Formula & Symmetry & Functional & 400–700 nm absorption cross section per volume of a sphere in water in the small-particle limit [μm²/μm³] & 700–1350 nm absorption cross section per volume of a sphere in water in the small-particle limit [μm²/μm³] \\
\hline
Ca2Pd4AgAs3 & P-4m2 & r²SCAN & 25 & 8.1 \\
monoclinic Sr2Rh2Sb & C2/c, #15 & r²SCAN & 21 & 4.6 \\
CaMgZnGa & F-43m & r²SCAN & 20 & 2.7 \\
monoclinic CaPt2Si3 & C2/m, #12 & r²SCAN & 16 & 4.5 \\
monoclinic PtGe & C2/m, #12 & r²SCAN & 12 & 6.0 \\
orthorhombic Ti & Cmcm, #63 & r²SCAN & 12 & 3.9 \\
monoclinic Y6AgTe3Se2 & C2/m, #12 & r²SCAN+rVV10 & 25 & 9.9 \\
cubic TiFe4Sn & F-43m, #216 & r²SCAN & 13 & 4.3 \\
orthorhombic YRh & Cmcm, #63 & r²SCAN & 13 & 3.8 \\
Nb2MnFe & Fm-3m & r²SCAN & 9.0 & 3.2 \\
orthorhombic BaCu3Ga2 & Cmcm, #63 & r²SCAN & 18 & 5.4 \\
AuGeSi & Pmm2 & r²SCAN & 13 & 3.6 \\